| Compound | Symmetry | Case | Theory | Result |
|---|---|---|---|---|
| Mg2FeTaO6 | R3 | - | r2SCAN+U | mean on site force constant (Mg) 168 N/m; mean on site force constant (Fe) 248 N/m; mean on site force constant (Ta) 531 N/m; mean on site force constant (O) 220 N/m |
| KNiAsO4 | R-3 | 300 K | r2SCAN+U | lattice thermal conductivity (a) 6.0 W/(m K); lattice thermal conductivity (b) 6.0 W/(m K); lattice thermal conductivity (c) 2.7 W/(m K) |
| Rb2PdC2 | P-3m1 | holes | r2SCAN+SOC | highest power factor over relaxation time (300 K) 55 ×10¹⁰ W/(m K² s); highest power factor over relaxation time (600 K) 98 ×10¹⁰ W/(m K² s); highest power factor over relaxation time (900 K) 130 ×10¹⁰ W/(m K² s) |
| BaMn(AsO4)2 | C2/m | - | r2SCAN+U | mean on site force constant (Ba) 76 N/m; mean on site force constant (Mn) 475 N/m; mean on site force constant (As) 746 N/m; mean on site force constant (O) 269 N/m |